Calculations on As1 Rb1 S2 Y2 in P-3m1, trigonal with HSE06 yield a calculated electronic band gap of 1.33 eV.
Calculations on Np1 Rh3 in Pm-3m, cubic with PBE yield a magnetization M of 0.36 μB per atom.
With r2SCAN+rVV10, we obtain for Rb3BeCl5 in Fm-3m a heat of formation of -2.10 eV per atom.
Calculations on N1 O2 Tl1 in P3$_{1}$21, trigonal with r2SCAN+rVV10 yield a heat of formation of -0.47 eV per atom. Experiment gives N1 O2 Tl1 (cubic, Pm-3m) a formation enthalpy of -142 kJ/mol, or -0.368 eV/atom (298 K).